| Crystal | System | Functional | Remark | Energy of the transition state with respect to the separated reactants [eV] | Activation barrier relative to the adsorbed state [eV] |
|---|---|---|---|---|---|
| amorphous SiO2 surface bearing 4.1 OH groups per nm² | reaction [C4H12NSi]* + Ru(PhEt)(Et-chd) → [C4H12NSi]Ru(PhEt)* + Et-chd (Ru(PhEt)(Et-chd) = (1-ethyl-1,4-cyclohexadiene)(ethylbenzene)ruthenium) at a full inhibitor layer of bis(dimethylamino)dimethylsilane (bound by SiMe2(NMe2)2 + H* → SiC4H12N* + C2H7N; 2.1 per nm²), less one molecule per cell,, 1.45 nm² periodic slab model | optB88-vdW//r2SCAN+rVV10 | not checked against measurements; a spectator ligand has slipped on or left its metal; from a constrained structure, not a true saddle; one patch of a glass that a learned potential made; the reference layer relaxed to a lower form; the slab has a lower form; the true top may be higher | 2.21 | 3.64 |